DFT results

Formula, Symmetry, Case, Functional, Result
CaMnCl6, R3, -, r2SCAN+U, maximum local magnetic moment 3.18 μ_B; net magnetization 0.16 T; energy change from FM to the most stable non-FM ordering 2 meV per magnetic atom
yttrium silver sulfide (YAgS2), #109, -, HSE06, V/N 22.1 A^3/atom
Sr4Co2O7, C2/m, -, r2SCAN+U, ΔHf -2.36 eV atom⁻¹
LaAuAl intermetallic, #44, "wavelength: 633, thickness: 10", "r2SCAN, for the best-conducting or the mean polarisation", lowest plasmon excitation energy (polarization-averaged or polarized along the best-conducting direction) 12.31 eV